Calculated properties

compound, symmetry, system, method, remark, result
"In-Ga-Zn oxide (amorphous, 2:3:1 metal atomic ratio)", -, "O atom (bonded to 1 In and 2 Ga; 3.90 Å from the defect) at interstitial H (charge -1; as a hydroxyl; nearest metals Zn at 2.3 Å, Ga at 2.5 Å, In at 2.7 Å, In at 3.0 Å and Ga at 3.1 Å)", DFT (r2SCAN), "not checked against measurements; a learned potential made the glass; it may ionize in a larger cell; metals trap two of the electrons, and in HSE06 such forms are almost never as stable as charge +1; includes a lasting rearrangement of the glass; without the cell's charged background, about 0.2 eV higher per unit of positive charge; with the core hole its sign may differ", initial-state O 1s core-level binding energy shift relative to the O average in the defect-free film 0.14 eV; defect-induced initial-state shift in the O 1s binding energy of the same atom 0.07 eV
dissociation of adsorbed CH3OH into adsorbed CH3O and H on Ir(211) with 1.6 preadsorbed Cp ligands per nm², -, slab area 1.82 × 10⁻¹⁴ cm² per cell, optB88-vdW//rev-vdW-DF2, the same calculation in rev-vdW-DF2 missed its lab check on clean surfaces' barriers; the clean surface's cell may differ in width, "TS energy shift, covered minus clean surface, gas-referenced 0.05 eV"
ZnF2(110), -, "ligand transfer F* + HCOOH → HCOO* + HF, which hands HCOO to a top Zn atom (originally bonded to 5 F), 1.65 nm² cell", ωB97M-V//r2SCAN+rVV10, not checked against measurements, "E_ads before reaction (negative = bound) -1.34 eV; final-state energy before desorption, relative to the separated reactants -0.81 eV; energy of the separated products relative to the separated reactants, in the most stable surface configuration found -0.62 eV"
rock-salt MgO, -, "Ni replacing Mg (Ni_Mg), charge -1, spin 1/2, about D2h symmetry, nucleus: O with 5 Mg at 1.99 to 2.09 Å and 1 Ni at 2.23 Å, 2.23 Å from the atom with the most spin, mean of 2 alike", PBEsol on HSE06 geometries, not a gapped ground state in this method, a_iso(¹⁷O) -12.6 MHz; anisotropic part b of the ¹⁷O hyperfine interaction (A∥ = a_iso + 2b) -3.70 MHz; quadrupolar coupling constant χ of oxygen-17 -0.61 MHz; spin density integrated over the atom's Voronoi cell 0.015 electrons
"In-Ga-Zn oxide (amorphous, 1:1:2 metal atomic ratio)", -, "Ga atom (neighbours O at 1.83, 1.86 and 1.88 Å; H at 1.61 Å; nearest metal Ga at 3.05 Å; 1.61 Å from the defect) at an O vacancy holding two H (charge 0; as two H on metals; the missing O was bonded to 1 Ga and 2 Zn; nearest metals Ga at 1.9 Å, Zn at 1.9 Å, Zn at 2.1 Å, Zn at 3.1 Å and Ga at 3.3 Å)", HSE06 ΔSCF on r2SCAN geometries, not checked against measurements; a learned potential made the glass, Ga 2p binding energy relative to the average for gallium in the defect-free film 0.12 eV
amorphous In-Ga oxide (In:Ga = 3:1), -, "In atom (bonded to 5 O; 2.52 Å from the defect) at interstitial H (charge -1; as a hydroxyl; nearest metals In at 2.5 Å, In at 2.5 Å, In at 2.8 Å, In at 3.0 Å and In at 3.3 Å)", LAK on r2SCAN geometries, "such values missed their lab check, which had only other elements; a learned potential made the glass; it may ionize in a larger cell; metals trap two of the electrons, and in HSE06 such forms are almost never as stable as charge +1; includes a lasting rearrangement of the glass", ¹¹⁵In quadrupole coupling C_Q (eQV_zz/h) 178 MHz
Ta4N3, I4/mmm, "interstitial Cu (Cu_i), vacancy-ordered B1 superstructure", DFT (r2SCAN), -, q_Bader(Cu) -1.25 e; μ(Cu) 0 μB; relaxation volume ΔV_rel 11.3 Å³; nearest Cu–Ta separation 2.30 Å
InP, F-43m, "ordered alloy with Mg on 1 of 8 In sites, neutral In7MgP8 supercell, space group F-43m, uniaxial tension along [111], all other stress components relaxed", DFT (r2SCAN), on a k-mesh that may miss the band edges, "theoretical band gap at 12.5% tensile strain (highest occupied to lowest unoccupied level, zero if the solute adds carriers) 0.00 eV; theoretical band gap at 15% tensile strain (highest occupied to lowest unoccupied level, zero if the solute adds carriers) 0.00 eV; theoretical band gap at 16.6% tensile strain (highest occupied to lowest unoccupied level, zero if the solute adds carriers) 0.00 eV; theoretical band gap at 17.5% tensile strain (highest occupied to lowest unoccupied level, zero if the solute adds carriers) 0.00 eV; theoretical band gap at 18.1% tensile strain (highest occupied to lowest unoccupied level, zero if the solute adds carriers) 0.00 eV; theoretical band gap at 18.8% tensile strain (highest occupied to lowest unoccupied level, zero if the solute adds carriers) 0.00 eV"